DFT results

amorphous In-Ga-Zn-O (In:Ga:Zn = 2:1:1), O atom (bonded to 3 In; 3.78 Å from the defect) at an O vacancy holding two H (charge 0; as two H on metals; the missing O was bonded to 3 In and 1 Zn; nearest metals In at 2.0 Å, In at 2.2 Å, In at 2.3 Å, Zn at 3.1 Å and Ga at 3.6 Å) by LAK on r2SCAN geometries (remark: such values missed their lab check; a learned potential made the glass) → ¹⁷O quadrupolar coupling constant C_Q 4.77 MHz
the gas-phase dissociation FNO → NF + O by B2GP-PLYP-D3(BJ)//ωB97X-D3(BJ) (remark: not checked against measurements) → BDE(0 K) 5.61 eV
clean RuAl(110) surface, surface Al atom (bonded to 6 Ru and 3 Al, and to F and C of the adsorbate; 0.1 Å above the adsorbate-free surface's top heavy atom) beside reacted CF (split into C (on Al and Ru) and F (on Al and Ru)), surface coverage 1.00 nm⁻² by r2SCAN on r2SCAN+rVV10 geometries (remark: other products may be lower) → ground-state QTAIM charge of Al 2.10 e, Bader charge on Al in the core-hole state, including the charge of the hole 1.04 e
amorphous Al2O3 bearing 7.2 fluorine atoms per square nanometer, reaction HfCl4 → HfCl3* + Cl*, supercell area 1.11 nm², p_gas = 10 Pa by transition-state theory on r2SCAN+rVV10 (remark: this method missed its lab check on sticking probabilities; an unconfirmed saddle; includes a rearrangement of the surface; one patch of a glass that a learned potential made; the slab has a lower form; with estimated vibrations) → Arrhenius activation energy Ea with the adsorbed state as initial state, T = 250 °C 0.22 eV, log₁₀ of the Arrhenius prefactor for the surface reaction starting from the adsorbed state, in s⁻¹, at 250 °C 13.0, decadic logarithm of the rate coefficient in s⁻¹ for reaction out of the adsorbed state at 250 °C 10.8, log10 of the forward rate per site in s⁻¹ at 250 °C, ignoring the reverse reaction 4.1
alpha-quartz SiO2, B–F defect pair (B_Si–F_i), ground-state structure at each charge state q by DFT-r2SCAN (remark: the supercell may bias an open shell's anisotropy; not checked against measurements) → sensitivity of the defect formation energy to biaxial tensile strain in the (001) plane, charge state -1, electron chemical potential at the VBM -20 meV/%, dE_f/dε for uniaxial stress ∥ [100] (ε > 0 in tension, q = -1, EF = E_VBM, min. over orientations) -32 meV/%, max. dE_f/dε over orientations (uniaxial stress ∥ [100], tensile ε > 0, q = -1, EF = E_VBM) 12 meV/%
freestanding (101)-oriented HfO2 thin film 8 cation layers thick, cut from the ferroelectric orthorhombic Pca2_1 phase, polar axis along c, N-for-O substitution on the positive face and H⁺ adsorption on the negative face, 1 of each per 36 Å² cell by r2SCAN+rVV10 (remark: not checked against measurements; sensitive to the arrangement of H) → difference in vacuum energy level, positively poled face minus negatively poled face 0.75 eV, ionisation potential shift relative to the clean slab (measured from the bulk valence band maximum, averaged over the two faces) -0.32 eV
gas-phase reaction SiH3(OtBu) → SiH3(OH) + Me2C=CH2 by r2SCAN-D4//PBE0-D3(BJ) (remark: not checked against measurements) → reaction enthalpy change, ΔH_rxn (298 K) 62.5 kJ mol⁻¹
Si(001) 2×1 surface without co-adsorbates, reaction GeH3* → GeH2* + H* (decomposition of an adsorbed fragment; the group's H moves to a surface Si atom that is three or more bonds from its site, and its Ge atom bonds to a surface Si atom that is two bonds from its site) at the two atoms of one dimer (Si-GeH3 and Si-H), lateral cell area of 2.36 nm² by rev-vdW-DF2//r2SCAN+rVV10 (remark: not checked against measurements) → best-site reaction energy to the product, among the sites sampled -0.94 eV
amorphous In-Zn oxide (In:Zn = 2:1), In atom (bonded to 5 O; 3.94 Å from the defect) at an O vacancy holding one H (charge -1; as H on metal; the missing O was bonded to 3 In and 1 Zn; nearest metals Zn at 1.8 Å, In at 1.8 Å, In at 2.2 Å, Zn at 2.9 Å and In at 3.2 Å) by HSE06 on r2SCAN geometries (remark: such values missed their lab check, which had only other elements; a learned potential made the glass; it may ionize in a larger cell; metals trap two of the electrons, and in HSE06 such forms are almost never as stable as charge +1) → quadrupole coupling constant C_Q of ¹¹⁵In 342 MHz
vapor-phase elimination of atomic I from MnI(CO)5 to give Mn(CO)5 by ωB97M-V//ωB97X-D3(BJ) (remark: not checked against measurements) → BDE(0 K) 2.37 eV
gas-phase reaction V(NtBu)(OiPr)3 → V(NtBu)H(OiPr)2 + Me2CO by PBE0-D3(BJ) (remark: not checked against measurements) → single-step barrier height in enthalpy at 298 K 184.6 kJ mol⁻¹, one-step entropy change on activation at 298 K and 1 bar 6 J/(mol K)
4H-SiC, substitutional Co impurity at the Si site, Si(h) site, total magnetization 1 μ_B (q = 0) and 2 μ_B (q = -1), metastable structure at q = -1 by DD-r2SCAN (remark: such values missed their lab check) → lattice relaxation energy in charge state 0, starting from the relaxed structure of charge state -1 0.32 eV, electron–phonon coupling strength (Huang–Rhys factor) in charge state 0, from the geometry of charge state -1 4.8, effective harmonic phonon energy of the q = 0 potential energy curve in the 0/-1 configuration coordinate diagram 57 meV, lattice relaxation energy in charge state -1, starting from the relaxed structure of charge state 0 0.36 eV, electron–phonon coupling strength (Huang–Rhys factor) in charge state -1, from the geometry of charge state 0 5.1, effective harmonic phonon energy of the q = -1 potential energy curve in the 0/-1 configuration coordinate diagram 62 meV
orthorhombic PtSi (space group Pnma), r2SCAN structure, axes b < a < c by HSE06 + Boltzmann transport with a constant mean free path (remark: the same calculation in r2SCAN missed its lab check; the lattice has imaginary phonons at 295 K in one or more functionals; the mean Hall coefficient's sign depends on the scattering that is assumed) → weak-field ordinary Hall coefficient at 295 K with the magnetic field along the a axis 1.22 ×10⁻¹⁰ m³/C, ordinary Hall effect (OHE) coefficient in a weak b-axis magnetic field at 295 K (negative for electrons) -4.34 ×10⁻¹⁰ m³/C, ordinary Hall coefficient R0 in the low-field limit (T = 295 K, H ∥ c, negative for electrons) 0.643 ×10⁻¹⁰ m³/C, ordinary Hall coefficient R0 in the weak-field limit at 295 K, averaged over directions (negative for electron-like carriers) -0.825 ×10⁻¹⁰ m³/C
amorphous InGaZnO4 quenched at 270 K/ps, O atom (bonded to 2 In and 1 Zn at 1.86 to 2.06 Å), undefected host, quenched structure no. 4 by HSE06 on r2SCAN geometries (remark: such values missed their lab check; a learned potential made the glass) → ¹⁷O quadrupolar coupling constant C_Q 5.60 MHz
Al (space group No. 225), indium on an aluminum site at a coherent twin boundary (CTB) on (111) by RPBE on rescaled r2SCAN geometries (VASP) (remark: not checked against measurements) → segregation energy at the site closest to the fault plane (negative = bound) -0.053 eV
SrHfO3 with the perovskite structure, (110) thin film at a biaxial misfit strain of -2%, Pnma symmetry, a ≤ b in pseudocubic notation by DFT-PBEsol (remark: not checked against measurements) → lattice parameter a 4.067 Å, length of lattice vector b 4.067 Å, length of lattice vector c 3.990 Å, unit-cell volume per formula unit (V/Z) 65.96 Å^3, mean bridging-anion bond angle between neighbouring octahedra 155.2 °, maximum deviation of the cell angles from 90° 2.2 °